Calculated properties

[PET-OMat-S (machine-learned potential)] W2Fe3As [P63/mmc] (remark: without LO-TO splitting): highest-frequency Γ mode without LO–TO splitting = 408 cm⁻¹
[MACE-MPA-0 (machine-learned potential)] ZnSiSbP [I212121] (remark: without LO-TO splitting): highest-frequency Γ mode without LO–TO splitting = 379 cm⁻¹
[PET-OMAD-S (machine-learned potential)] Li5ZrSc4 [P4/mmm] (remark: without LO-TO splitting): highest-frequency Γ mode without LO–TO splitting = 388 cm⁻¹
[r2SCAN meta-GGA] Al4In2LuY [P4/mmm] (remark: without LO-TO splitting): highest-frequency Γ mode without LO–TO splitting = 274 cm⁻¹